| formula | space group | functional | remark | result |
|---|---|---|---|---|
| Ca9Sn3N2 | P-3m1 | r²SCAN | - | largest atomic magnetic moment 0.02 Bohr magnetons; volume magnetization μ_0M 0.03 T |
| Ca3Sc4Bi4 | Immm | r²SCAN | - | largest atomic magnetic moment 0.30 Bohr magnetons; volume magnetization μ_0M 0.00 T; absolute spin polarisation at the Fermi level 0.00 %; E(lowest non-FM order) − E(FM) -9 meV per magnetic atom |
| Fe3OF5 | Cmmm | r2SCAN+U | - | largest atomic magnetic moment 3.92 Bohr magnetons; volume magnetization μ_0M 0.11 T; E(lowest non-FM order) − E(FM) -80 meV per magnetic atom |
| MgVN2 | R-3m | GGA-PBEsol | the magnetic order is undecided | largest atomic magnetic moment 0.27 Bohr magnetons; volume magnetization μ_0M 0.11 T; absolute spin polarisation at the Fermi level 32 %; E(lowest non-FM order) − E(FM) 1 meV per magnetic atom |
| MgFeCo2 | Fm-3m | r²SCAN | - | largest atomic magnetic moment 2.91 Bohr magnetons; volume magnetization μ_0M 1.28 T; absolute spin polarisation at the Fermi level 64 %; E(lowest non-FM order) − E(FM) 103 meV per magnetic atom |
| NiSb2O4 | P42/mbc | r2SCAN+U | - | largest atomic magnetic moment 1.70 Bohr magnetons; volume magnetization μ_0M 0.00 T; E(lowest non-FM order) − E(FM) -6 meV per magnetic atom |
| FePt2SbO8 | Immm | r2SCAN+U | - | largest atomic magnetic moment 3.98 Bohr magnetons; volume magnetization μ_0M 0.00 T; E(lowest non-FM order) − E(FM) -21 meV per magnetic atom |
| Mg3Cr2Si3O12 | Ia-3d | r2SCAN+U | the magnetic order is undecided | largest atomic magnetic moment 2.43 Bohr magnetons; volume magnetization μ_0M 0.00 T; E(lowest non-FM order) − E(FM) -1 meV per magnetic atom |